MACE-MPA-0 (machine-learned potential) run on tetragonal Fe4NbPt5(110) slab [P4/mmm], 7.7 Å thin film finished: surface energy = 2.05 J/m2
optPBE-vdW run on InGa6P3Sb4 [Cm] finished: computed gap between filled and empty levels = 0.000 eV
MACE-MPA-0+D3(BJ) (machine-learned potential) run on monoclinic Al2InP3(010) slab [Cc], 11.9 Å thin film finished: surface energy = 0.97 J/m2
r²SCAN run on orthorhombic BiCaPd(100) slab [Pnma], 7.4 Å thin film finished: work function = 3.94 eV